DFT results

crystal & space group & case & functional & remark & surface energy [J/m^2] \\
\hline
hexagonal Sc$_{3}$CoIn & P6$_{3}$/mmc & (10-10) surface plane, 5.9 Å slab & r2SCAN meta-GGA & - & 1.09 \\
orthorhombic Mg$_{4}$La$_{2}$NiAu & Amm2 & (1 1 0) surface plane, 9.7 Å slab & GGA-PBEsol & - & 1.20 \\
rhombohedral TiW$_{3}$ & R-3m & (0001) surface plane, 4.6 Å slab & r2SCAN meta-GGA & - & 3.48 \\
rhombohedral Hf$_{3}$NbN$_{4}$ & R-3m & (11-20) surface plane, 4.7 Å slab & r2SCAN meta-GGA & - & 2.81 \\
tetragonal Mg$_{2}$ZnN$_{2}$ & I4/mmm & (1 0 0) surface plane, 7.8 Å slab & GAM & - & 1.34 \\
monoclinic TaV$_{5}$C$_{6}$ & C2/m & (0 1 0) surface plane, 8.9 Å slab & r2SCAN+D3(BJ) & - & 3.66 \\
orthorhombic MnNiGe & Pnma & (0 1 0) surface plane, 7.3 Å slab & HSE06 hybrid DFT & doubtful: it includes the strain energy of another functional's geometry & 1.33 \\
rhombohedral Mg$_{3}$Ni$_{2}$In$_{2}$ & R-3m & (10-11) surface plane, 11.5 Å slab & GGA-PBEsol & doubtful: the cells may differ in a second way, such as a distortion that only some of them made, so their differences needn't come from the stated change & 1.01 \\
monoclinic Ag$_{8}$In$_{3}$ & C2/m & (1 1 0) surface plane, 3.7 Å slab & GGA-PBEsol & - & 0.99 \\
orthorhombic ordered Cd$_{0.5}$Zn$_{0.5}$S$_{0.5}$Se$_{0.5}$ & Pmn2$_{1}$ & (1 0 0) surface plane, 6.1 Å slab & PBEsol+D3(BJ) & doubtful: it includes the strain energy of another functional's geometry & 0.68 \\
monoclinic BaScTe$_{3}$ & C2/m & (1 1 0) surface plane, 11.0 Å slab & HSE06 hybrid DFT & doubtful: it includes the strain energy of another functional's geometry & 0.20 \\
orthorhombic Ti$_{5}$Cr & Cmmm & (1 0 0) surface plane, 8.9 Å slab & SG4 & doubtful: it includes the strain energy of another functional's geometry & 2.08 \\
tetragonal Ca$_{2}$AsH & P4/nmm & (1 0 0) surface plane, 4.4 Å slab & SevenNet-l3i5 (machine-learned potential) & - & 0.44 \\
orthorhombic Zr$_{4}$Co & Ibam & (1 1 0) surface plane, 10.9 Å slab & DFT-LDA & doubtful: it includes the strain energy of another functional's geometry & 1.49 \\
Ta2W2VC5 & I4/mmm & (110) surface, 4.4 Å film & HSE06 hybrid DFT & doubtful: it includes the strain energy of another functional's geometry & 1.51 \\
orthorhombic LaPtAuAl$_{5}$ & Imm2 & (1 0 0) surface plane, 8.3 Å slab & r2SCAN meta-GGA & - & 1.28 \\